Simulation summary

compound	symmetry	system	theory	remark	result
the reaction (CH3)3CNH2* → CH3C(CH2)(CH3)NH2* + H* on Ir(111) precovered with 6.8 Cl per nm²	-	1.03 nm² cell	harmonic transition-state theory on rev-vdW-DF2	this method missed its lab check on clean surfaces' barriers; may be too fast, as any rise to the separated fragments isn't counted	log10 of the forward rate constant in s⁻¹ (200 °C) 6.9; log10 of the forward rate constant in s⁻¹ (300 °C) 7.8; log10 of the forward rate constant in s⁻¹ (400 °C) 8.5
amorphous In-Ga-Zn oxide (In:Ga:Zn = 2:1:3)	-	O atom (bonded to 1 In, 1 Ga and 2 Zn; 2.64 Å from the defect) at an O vacancy with two H 3.6 and 3.9 Å away (charge +2; as one H on metal and a hydroxyl; the missing O was bonded to 1 In and 3 Zn; the metals nearest to the vacant site are Zn at 1.7 Å, Zn at 2.2 Å, Zn at 2.2 Å, In at 2.5 Å and Zn at 3.0 Å)	LAK on r2SCAN geometries	such values missed their lab check; a learned potential made the glass	quadrupole coupling C_Q of ¹⁷O 3.14 MHz
a-Ga2O3	-	O atom (bonded to 3 Ga; 3.33 Å from the defect) at an O vacancy with one H 2.3 Å away (charge -1; as H on metal; the missing O was bonded to 3 Ga; the metals nearest to the vacant site are Ga at 1.0 Å, Ga at 1.7 Å, Ga at 3.0 Å, Ga at 3.5 Å and Ga at 3.6 Å)	r2SCAN meta-GGA	such values missed their lab check; a learned potential made the glass; metals trap two of the electrons; includes a lasting rearrangement of the glass	quadrupole coupling C_Q of ¹⁷O 7.00 MHz; field-gradient asymmetry η 0.20
clean (10-10) facet of GaN	-	ordered monolayer of the carboxylic acid C9H18O2 (R-COOH → RCOO* + H*, R = octyl, H* on a surface anion), surface density 4.06 molecules per nm², 2 in each cell	rev-vdW-DF2	this kind of calculation missed its lab check	monolayer thickness (from the uncoated surface's top atom to the molecules', not counting H) 10.0 Å
4H-CSi	P63mc	F in an interstitial position next to substitutional vanadium on the Si site, 4H polytype, charge +1, spin 1/2, on the quasi-cubic site of Si, about C1 symmetry, nucleus: Si with 4 C at 1.87 to 1.89 Å, 3.22 Å from the atom with the most spin	PBEsol on HSE06 geometries	-	net spin on the atom (in its Voronoi cell) 0.003 electrons
C diffusion along the (11-22)[1-100] symmetric tilt grain boundary in hcp Ru	-	-	r2SCAN meta-GGA	this method missed its lab check	segregation energy from its most stable site in bulk Ru (negative if bound) -0.87 eV
P substituting for Ru in amorphous Ru80P20	-	averaged over the different sites	RPBE on r2SCAN geometries	not checked against measurements; a learned potential made the glass	substitution energy (against bulk P and bulk Ru) -0.72 eV
bixbyite O3Y2	-	interstitial O next to substitutional Ge on the Y site, charge +2, spin 1/2, on the Y site with 6 O at a mean 2.28 Å, about C1 symmetry, nucleus: O with 1 O at 1.44 Å and 3 Y at 2.25 to 2.39 Å, 3.45 Å from the atom with the most spin	DD-PBE0 on HSE06 geometries	-	isotropic ¹⁷O hyperfine coupling a -1.05 MHz; axial ¹⁷O hyperfine coupling b (A∥ = a + 2b) -3.54 MHz; quadrupole coupling eQVzz/h of ¹⁷O -18.9 MHz; net spin on the atom (in its Voronoi cell) 0.013 electrons
silicon-doped GaAlAs2 (P-4m2) with [Si_Ga] = 1.4×10²¹ cm⁻³ (12.5% of that sublattice)	-	ordered-alloy model without spin-orbit coupling, periodic arrangement of neutral dopant atoms, undoped bulk r2SCAN cell dimensions	HSE06 on r2SCAN geometries	not checked against measurements	band velocity relative to the undoped band's (corrected for the array's band folding, at the Fermi surface) 1; spectral weight kept by the unfolded band (at the Fermi surface) 88 %; share of the band on Si (at the Fermi surface) 11 %; share of the band on the replaced atom before doping (at the Fermi surface) 6.1 %
adsorbate-free Ta(110)	-	Si atom (in ClSi; bonded to Cl, and to 4 Ta of the surface) of reacted SiHCl3 (split into ClSi (on Ta), H (on Ta) and 2 × Cl (on Ta)), at a coverage of 0.81/nm²	r2SCAN on r2SCAN+rVV10 geometries	other products may be lower	Bader charge of Si (ground state) 0.06 e; Bader charge of Si (with the core hole, counting its charge) -0.44 e; adsorbate's gain of Bader electrons with the core hole (which overstates the charge transfer) 1.27
H3PO4-assisted hydrolysis of the Si–Si bond in the silicon cluster model SiH2F-SiH3 in aqueous solution	-	associative pathway, 3 additional explicit waters, etchant concentration 1 mol/L	ωB97M-V/SMD//B3LYP-D4	this method missed its lab check; in ωB97M-V/SMD it lies below a neighboring minimum, so is no barrier from that side	Gibbs energy of the third transition state relative to the separated reactants (2 H transfers, 25 °C) 92.6 kJ/mol
a Ge dangling bond (backed by two Ge and one O) near the interface of Al2O3 on Ge(001)	-	0.3 Å into the Ge from interface 2, the lower (001) face of Ge against Al2O3, total charge 0, reaction: Ge-H → bare Ge + H on a nearby anion	HISS + transition-state theory with a kT/h prefactor	one path at one site in one model; not checked against measurements	log10 of the zero-point-corrected forward rate per second (at 125 °C) 6.8; log10 of the zero-point-corrected forward rate per second (at 400 °C) 9.5